Calculations on gaseous ZrCp(OH) (name: (cyclopentadienyl)(hydroxo)zirconium) with ωB97M-V without VV10//ωB97X-D3(BJ) yield a dipole moment of 0.12 D.
With r2SCAN+rVV10, we obtain for a T-phase (P42/nmc) HfO2 (110) film with 6 layers of metal ions and vacuum on both sides (indices based on a 3.6 × 3.6 × 5.2 Å unit cell, bare surfaces, symmetry preserved) (remark: not checked against measurements; keeps its phase only while its symmetry is held) a mean bond length in cation layer 1 (counted from the surface, mean of both faces) of 2.072 Å, a mean bond length in cation layer 2 (counted from the surface, mean of both faces) of 2.138 Å and a mean bond length in cation layer 3 (counted from the surface, mean of both faces) of 2.141 Å.
With RPBE//r2SCAN+rVV10, we obtain for H2O adsorbed on a full inhibitor layer of (dimethylamino)trimethylsilane (bound by SiMe3(NMe2) → SiC5H14N* + ½ H2; 1.9 per nm²) on bare ruthenium(0001) (in-plane cell area 1.57 nm²) (remark: r2SCAN+rVV10 missed its lab check on layers' densities and losses) a molecular adsorption energy (negative if bound) of 0.24 eV.
With r2SCAN+rVV10, we obtain for the reaction Ga (adatom) + In (top layer) → Ga (top layer) + In (adatom) (an adatom's exchange into the top layer) on clean InAs(110) (1.57 nm² cell) (remark: not checked against measurements) a reaction energy of -0.35 eV.
With HSE06, we obtain for the rhodium interstitial in 4H-silicon carbide (total spin moment of 0 μB in the +3 charge state and 1 μB in the +2 charge state) (remark: such values missed their lab check) a relaxation energy (charge +3, from the geometry of charge +2) of 0.44 eV, a Huang Rhys factor (charge +3, from the geometry of charge +2) of 6.8, an effective phonon energy (charge +3, along the +3/+2 configuration coordinate) of 58 meV, a relaxation energy (charge +2, from the geometry of charge +3) of 0.40 eV, a Huang Rhys factor (charge +2, from the geometry of charge +3) of 6.5 and an effective phonon energy (charge +2, along the +3/+2 configuration coordinate) of 54 meV.
With r2SCAN, we obtain for S at the asymmetric 31° grain boundary (-5 -3 4)/(-3 2 1) in θ-CuAl2 (lowest arrangement found, 3.63 solute atoms per nm²) (remark: the solute changed the boundary's structure; a lower structure may exist) a shortest S-Al distance of 2.27 Å and a mean Voronoi volume of the S solute atoms of 19.8 Å³.
With RPBE, we obtain for nitrogen hopping between interstitial positions in MnP-type nickel monosilicide (path: the lowest for long-range travel along one line) (remark: not checked against measurements) a migration barrier of 0.69 eV.
With r2SCAN, we obtain for an O atom (bonded to 2 In, 1 Ga and 1 Zn; 3.11 Å from the defect) at an O vacancy holding one H (charge +1; as H on metal; the missing O was bonded to 1 In and 3 Ga; nearest metals Ga at 2.0 Å, Ga at 2.3 Å, Ga at 2.4 Å, In at 2.5 Å and Ga at 3.7 Å) in glassy InGaZnO4 (remark: not checked against measurements; a learned potential made the glass; without the cell's charged background, about 0.2 eV higher per unit of positive charge; with the core hole its sign may differ) an initial-state O 1s binding-energy shift (relative to its element's mean in the defect-free film) of 0.26 eV and an initial-state O 1s binding-energy shift (relative to the same atom without the defect) of 0.14 eV.